When Pb(C<sub>3</sub>H<sub>3</sub>O<sub>4</sub>)(H<sub>2</sub>O)<sub>3</sub>⁺ (aq) (seesaw, singlet, ligand bound by 1 carboxyl O, protonated at carboxyl O; ligand, in any protonation state: malonate) is calculated with B3LYP-D4/C-PCM with 12 explicit outer waters, the mean bond length from Pb to the ligand's carboxyl O is 2.408 Å, the mean bond length from Pb to water is 2.538 Å, the number of hydrogen bonds donated to the outer waters is 6 and the number of hydrogen bonds accepted from the outer waters is 5.